Calculated properties

## Bi3Zr4 (I-43d, #220)
HSE12s results
density of states within about 0.4 eV of the Fermi energy: 0.655 states/eV per atom

## KZnP (P63/mmc), (11-20) surface, 4.0 Å film
GGA-PBEsol results
ionization energy: 3.17 eV